First-principles data

* cubic Ta₃Sb (space group Pm-3m, #221): GGA-PBEsol directionally averaged bare plasma frequency 2.588 eV, bulk resistivity × MFP, directional mean 36.06 10⁻¹⁶ Ω m²
* tetragonal BaSr₂CaO₄ (space group P4/mmm, #123): GGA-PBEsol average electron effective mass 0.52 m0
* tetragonal AgCdPO₄ (space group I-4, #82): r²SCAN0 calculated lowest direct band-gap energy E_dir 4.606 eV
* V4SnN2O (space group P-6m2): OFR2 N(E) within ~0.2 eV of EF 0.836 states/eV per atom